First-principles data

According to HSE06, ordered AlP0.25As0.5Sb0.25 (010) (Cm) (8.1 Å thick film) has a calculated lowest direct bandgap of 1.956 eV. At the PW91 level, a neutral Si vacancy (site 8 of 9) in Ge2Si9C (P3m1) (48-atom cell, from the pure elements) (remark: doubtful: it includes the strain energy of another functional's geometry) shows a formation enthalpy of 1.52 eV. At the PBEsol level, Ge substituting for Ga in Cd2GaTaP4 (Pmm2) (1 in 4) shows a substitution energy E_sub of 0.60 eV. According to r²SCAN+SOC, Pb substituting for Ti (6-fold site) in TiO (P-62m) (16.7% Pb) has a density of electronic states g(E) within roughly 0.4 eV on either side of the Fermi level of 0.334 states/eV per atom.